{"compound": "wurtzite AlN", "space_group": "P63mc", "system": "Mg on Al's site next to Zr on Al's site, charge -1, spin 1/2, about Cs symmetry", "method": "DD-PBE0 on HSE06 geometries", "total aluminum spin population [electrons]": 0.15, "total magnesium spin population [electrons]": 0.02, "total nitrogen spin population [electrons]": 0.22, "total zirconium spin population [electrons]": 0.62}